RaCu2O2 [I41/amd] | DFT (r2SCAN) | calculated Eg (direct): 1.65 eV
SbN [Pca21] | SCAN | calculated Eg (direct): 1.71 eV
AgMn2AlTe4 [P-4m2] | hybrid DFT (HSE06) | calculated Eg (direct): 1.36 eV | calculated band gap including spin-orbit coupling: 1.17 eV
Be2CON2 [Pmc21] | hybrid DFT (HSE06) | calculated Eg (direct): 3.38 eV
K2Na7Sb3 [I4/mmm] | HSEsol | calculated Eg (direct): 1.15 eV | calculated band gap including spin-orbit coupling: 0.96 eV | mass per unit volume: 3.07 g cm⁻³ | formation energy ΔEcp relative to the most competing phases: 8 meV/atom
Ba2ScSi2O7Br [P4bm] | hybrid DFT (HSE06) | calculated Eg (direct): 5.97 eV | mass per unit volume: 4.48 g cm⁻³ | formation energy ΔEcp relative to the most competing phases: 47 meV/atom
Tl4In2Se5 [P31m] | HSE06+D3 | calculated Eg (direct): 1.46 eV | calculated band gap including spin-orbit coupling: 0.71 eV | mass per unit volume: 7.18 g cm⁻³ | formation energy ΔEcp relative to the most competing phases: 56 meV/atom
GaAl2BN4 [P21] | DFT (r2SCAN) | calculated Eg (direct): 3.33 eV
Y2GeTe4 [Pnma] | r2SCAN+rVV10 | calculated Eg (direct): 1.12 eV
SrZnGa2S5 [P212121] | DFT (r2SCAN) | calculated Eg (direct): 2.95 eV
Mn2W2O9 [C2/c] | hybrid DFT (HSE06) | calculated Eg (direct): 2.35 eV
PtGa2SiS6 [P42/m] | HSE06+D3 | calculated Eg (direct): 2.18 eV | mass per unit volume: 4.70 g cm⁻³